Task: estimate the r²SCAN + Boltzmann transport with a constant mean free path result for T2-V<sub>5</sub>SiB<sub>2</sub> (cell and coordinates from the r²SCAN meta-GGA) (remark: this method missed its lab check).
Answer: Hall carrier density at 295 K from the absolute value of the average Hall coefficient 1.49 ×10²² cm⁻³ and Hall mobility μ<sub>H</sub> at 295 K per nanometer of mean free path 2.49 cm² V⁻¹ s⁻¹

Task: estimate the r2SCAN result for a free-standing 0.75 nm thick (110) film of TiN (Fm-3m) (5 atomic layers, 300 K, current along [1-10], by projection on atomic spheres).
Answer: ballistic conductance projected onto layer 1 from the top (Ti + N), normalized to the total 27.7 %, ballistic conductance projected onto layer 2 from the top (Ti + N), normalized to the total 15.1 % and ballistic conductance projected onto layer 3 from the top (Ti + N), normalized to the total 14.4 %

Task: estimate the CCSD(T)//ωB97X-D3(BJ) result for the gas-phase ion-pair formation e⁻ + BH(OMe) → BH⁻ + OCH3⁺ (rearranged) + e⁻ (remark: not checked against measurements).
Answer: 0 K thermochemical threshold energy 12.03 eV

Task: estimate the optB88-vdW//rev-vdW-DF2 result for cyclo[CH<sub>2</sub>CH<sub>2</sub>CH<sub>2</sub>CH<sub>2</sub>CH<sub>2</sub>CH<sub>2</sub>]* + * → cyclo[CH<sub>2</sub>CH<sub>2</sub>CH<sub>2</sub>CH<sub>2</sub>CH<sub>2</sub>CH]* + H* over Co(0001) (remark: not checked against measurements).
Answer: reaction energy with each species adsorbed separately 0.39 eV

Task: estimate the scalar-relativistic ωB97M-V result for a free pair of neutral magnesium and tellurium atoms (lowest-energy state found, classical scattering from the repulsive branch, as a function of c.m. collision energy) (remark: not checked against measurements).
Answer: σ<sub>m</sub> at 100 eV 3.83 Å², σ<sub>m</sub> at 300 eV 2.29 Å² and σ<sub>m</sub> at 1000 eV 1.16 Å²

Task: estimate the harmonic transition-state theory on RPBE//rev-vdW-DF2 result for the reaction SiCl3CH2CHCH2* → CH2CHCH2* + SiCl3* on Si-terminated MnP-type RhSi(011) (axes b < a < c) (remark: the reactant is unbound in this method, so this means little).
Answer: log10(k<sub>f</sub>/s⁻¹) at 200 °C -0.8, log10(k<sub>f</sub>/s⁻¹) at 300 °C 1.8 and log10(k<sub>f</sub>/s⁻¹) at 400 °C 3.6

Q: What does PBE0-D3(BJ)/SMD//B3LYP-D4 give for the aqueous cleavage of the Si-H bond of Si(OSiH3)3-H (a cluster model of silicon's native oxide) by HF with H3O⁺ (3 extra explicit H2O, [preassociated etchant] = 1 M, associative mechanism) (remark: this method missed its lab check)?
A: The effective activation Gibbs energy at 25 °C (maximum rise above the lowest preceding minimum, reactants included) is 97.6 kJ mol⁻¹ and the log10 of the pseudo-first-order Eyring rate constant per bond in s⁻¹ at 25 °C and 1 mol/L preassociated etchant is -4.3.

Task: estimate the HSE06 (partly with r²SCAN force constants) + T-matrix and Boltzmann transport result for selenium incorporated on the oxygen sublattice in beta-gallia (threefold-coordinated O site (two octahedral Ga neighbors), neutral charge state, directionally averaged) (remark: the same calculation in r2SCAN missed its lab check).
Answer: lattice heat conductivity for 1 × 10¹⁷ defects per cubic centimetre at 300 K 16.2 W m⁻¹ K⁻¹, lattice thermal conductivity κ<sub>L</sub> (300 K, 1e18 defects/cm³) 16.2 W m⁻¹ K⁻¹, lattice thermal conductivity (LTC) with 1 × 10^19 defects/cm^3 at T = 300 K 16.0 W m⁻¹ K⁻¹, phonon thermal conductivity at 300 K and a defect density of 1 × 10²⁰ cm⁻³ 14.3 W m⁻¹ K⁻¹ and phonon heat conductivity for 1 × 10²¹ defects per cubic centimeter at 300 K 9.11 W m⁻¹ K⁻¹

Task: estimate the r²SCAN+rVV10 result for Sn-doped t-HfO<sub>2</sub> (P42/nmc) with 6.25% cation substitution and 3.12% of O sites vacant, the vacancies left uncompensated (zero stress, one Hf<sub>30</sub>Sn<sub>2</sub>O<sub>62</sub> special quasirandom structure (SQS)) (remark: not checked against measurements; the tetragonal cell is distorted, and is tetragonal only on average; the cell is held, and may deform if free).
Answer: one third of the trace of the optical dielectric tensor 4.90

Task: estimate the B2GP-PLYP-D3(BJ)//ωB97X-D3(BJ) result for gaseous MoCp2F2 (name: bis(cyclopentadienyl)difluoromolybdenum).
Answer: singlet–triplet splitting ΔE<sub>ST</sub> (triplet minus singlet, no ZPE) 0.67 eV

Q: What does optB88-vdW//rev-vdW-DF2 give for BHCl<sub>2</sub> on Ir(111) (remark: the same calculation in rev-vdW-DF2 missed its lab check; some starts fell apart, so it may be short-lived)?
A: The adsorbate binding energy (negative = attractive) is -1.25 eV and the formation energy E<sub>f</sub> with respect to gaseous HCl, BH<sub>3</sub> and H<sub>2</sub> is -3.04 eV.

Task: estimate the one-shot HSE06 on r²SCAN+rVV10 orbitals and geometries result for a free-standing (-111) film of 5 cation layers cut from monoclinic (P21/c) Hf0.5Zr0.5O2 (Hf and Zr in alternate planes, with 2 × (O replaced by NH) on each face per 44 Å² cell) (remark: this method missed its lab check; sensitive to the arrangement of H; the k-mesh can miss a band edge).
Answer: ionization energy from the bulk VBM averaged over both surfaces 6.82 eV